formula & system & functional & remark & electron-impact ionization rate constant (Maxwellian EEDF, T_e = 2 eV) [m³/s] & electron-impact ionization rate constant (Maxwellian EEDF, T_e = 3 eV) [m³/s] & electron-impact ionization rate constant (Maxwellian EEDF, T_e = 5 eV) [m³/s] \\
\hline
gaseous InH2(OEt) & name: ethoxodihydridoindium & binary-encounter-Bethe (BEB) theory on Hartree-Fock orbitals with an ωB97M-V threshold & not checked against measurements & 2.5e-16 & 2.1e-15 & 1.4e-14 \\